When a surface Zn atom (bonded to 3 O, and to Cl of the adsorbate; 1.7 Å below the adsorbate-free surface's top heavy atom) beside intact adsorbed GaCl3 on bare amorphous InGaZnO4 (coverage 0.86 per nm²) is calculated with r²SCAN ΔSCF on r²SCAN+rVV10 geometries (remark: its lab check passed, but had no case like this; one small patch, and a learned potential made the glass; partly dissociated, with a bond stretched by over 18%), the core-level Zn 2p3/2 binding-energy shift (relative to the substrate's own line) is 0.41 eV, the initial-state part of the Zn 2p3/2 shift (relative to the substrate's own line) is 0.39 eV and the final-state (screening) part of the Zn 2p3/2 shift (relative to the substrate's own line) is 0.02 eV.
We ran r²SCAN ΔSCF on r²SCAN+rVV10 geometries on a Zn atom (in CH3Zn; bonded to C, and to Co of the surface) of reacted ZnMe2 (split into CH3Zn (on Co) and CH3 (on Si)) on uncovered (111) face of CoSi<sub>2</sub> with a terminal silicon–cobalt–silicon trilayer (coverage 0.91 per nm²) (remark: not checked against measurements; other products may be lower) and found that its core-level Zn 2p3/2 binding-energy shift (relative to Zn bonded to 2 C in gaseous ZnMe2, after adding the adsorbate-free surface's work function) is -2.19 eV, its initial-state part of the Zn 2p3/2 shift (relative to Zn bonded to 2 C in gaseous ZnMe2, after adding the adsorbate-free surface's work function) is 0.79 eV and its final-state (screening) part of the Zn 2p3/2 shift (relative to Zn bonded to 2 C in gaseous ZnMe2, after adding the adsorbate-free surface's work function) is -2.98 eV.
When a surface Zn atom (bonded to 3 O, and to O of the adsorbate; 0.1 Å above the adsorbate-free surface's top heavy atom; one of 2 alike) beside the adsorbed product of the step MoO2Cl* → MoO2* + Cl* (earlier: MoO2Cl2 dissociates at its bond to Cl) on clean wurtzite ZnO(10-10) (coverage 0.75 per nm²) is calculated with PBEsol ΔSCF on r²SCAN+rVV10 geometries (remark: its lab check passed, but had no case like this; the product may have lower forms), the core-level Zn 2p3/2 binding-energy shift (relative to the substrate's own line) is -0.04 eV.
We ran PBEsol ΔSCF on r²SCAN+rVV10 geometries on a Zn atom (bonded to 2 C, and to N of the surface) of intact adsorbed ZnMe2 on β-Si3N4(0001) with 6.0 NH2 and 6.0 NH per nm² (coverage 0.67 per nm²) (remark: not checked against measurements) and found that its core-level Zn 2p3/2 binding-energy shift (relative to Zn bonded to 2 C in gaseous ZnMe2) is -3.23 eV.
We ran HSE06 ΔSCF on r²SCAN+rVV10 geometries on a surface Zn atom (bonded to 4 S; 3.9 Å below the surface's top heavy atom; one of 3 alike) of zinc-blende ZnS(110), with one H2S for each top Zn, a third of them split into SH and H (remark: its lab check passed, but had no case like this; the surface is metastable, as it has a lower form) and found that its core-level Zn 2p3/2 binding-energy shift (relative to the substrate's own line) is -0.08 eV.
When a Zn atom (in C2H5Zn; bonded to C, and to 2 O of the surface) of the adsorbed product of the step O-H* + ZnEt2 → O-ZnEt* + C2H6 on hydroxylated anatase TiO2(001), with 4.7 terminal OH per nm² (coverage 0.78 per nm²) is calculated with r²SCAN ΔSCF on r²SCAN+rVV10 geometries (remark: not checked against measurements; the real surface's full reconstruction is left out; the product may have lower forms), the core-level Zn 2p3/2 binding-energy shift (relative to Zn bonded to 2 C in gaseous ZnEt2) is -1.03 eV, the initial-state part of the Zn 2p3/2 shift (relative to Zn bonded to 2 C in gaseous ZnEt2) is -0.01 eV and the final-state (screening) part of the Zn 2p3/2 shift (relative to Zn bonded to 2 C in gaseous ZnEt2) is -1.02 eV.
When a Zn atom (bonded to 3 Ru of the surface) of the adsorbed product of the step ZnEt* → Zn* + Et* (earlier: ZnEt2 dissociates at its bond to Et) on clean Ru(0001) (coverage 0.99 per nm²) is calculated with r²SCAN ΔSCF on r²SCAN+rVV10 geometries (remark: not checked against measurements; the product may have lower forms), the core-level Zn 2p3/2 binding-energy shift (relative to Zn bonded to 2 C in gaseous ZnEt2, after adding the adsorbate-free surface's work function) is -2.18 eV, the initial-state part of the Zn 2p3/2 shift (relative to Zn bonded to 2 C in gaseous ZnEt2, after adding the adsorbate-free surface's work function) is 1.00 eV and the final-state (screening) part of the Zn 2p3/2 shift (relative to Zn bonded to 2 C in gaseous ZnEt2, after adding the adsorbate-free surface's work function) is -3.18 eV.